Calculated properties

## Cs3KNiSe3 in #159
the learned potential PET-OMATPES, at its own relaxed structure and not DFT's results
MLIP-relaxed volume: 39.71 Å^3/atom
formation energy from a machine learning potential at its own optimized geometries: -1.056 eV per atom
MLIP energy above competing phases (MLIP-relaxed structures): 71 meV atom⁻¹

## Li2Ag3Ni2F10 in #139
r2SCAN+U results
remark: the magnetic order is undecided
maximum on-site magnetic moment: 1.73 Bohr magnetons
magnetic polarization J: 0.06 T
lowest energy among non-FM spin configurations, referenced to FM: -23 meV per magnetic atom

## MnBe2C2 in #164
r2SCAN+rVV10 results
E_f: -0.1 eV per atom

## TlMnF4 in #15
DFT-PBE results
maximum on-site magnetic moment: 3.18 Bohr magnetons
magnetic polarization J: 0.47 T
lowest energy among non-FM spin configurations, referenced to FM: 0.0 meV per magnetic atom
expt.: TlMnF4 (phase not stated): ordered moment = 3.13 μB (for Mn, 1.34 K, neutron powder diffraction)

## ZnInAlTe4 in I-4
DFT-HSE06 results
E_f: -0.6 eV per atom

## RhVO4 in #65
DFT-r2SCAN results
ρ: 6.01 g cm⁻³
cohesive energy (E_coh): 5.38 eV per atom
N(EF): 0.39 per eV per atom

## La2IrSi in Pmn21
DFT-r2SCAN results
ρ: 8.18 g cm⁻³
cohesive energy (E_coh): 5.72 eV per atom
N(EF): 1.16 per eV per atom

## ScTiVMoC4 in #156
DFT-r2SCAN results
E_f: -0.6 eV per atom

## NaSnAs in #186
DFT-PBE results
ρ: 4.25 g cm⁻³
cohesive energy (E_coh): 2.74 eV per atom

## V2Zn4O in R-3m
DFT-r2SCAN results
volume: 13 Å^3/atom

## NaBa2Cd2Bi4 in #64
r2SCAN+rVV10 results
ρ: 7.80 g cm⁻³
energy relative to competing phases: 33 meV atom⁻¹
cohesive energy (E_coh): 2.68 eV per atom
N(EF): 0.62 per eV per atom

## MgMnS3 in Fddd
r2SCAN+rVV10 results
E_f: -1.0 eV per atom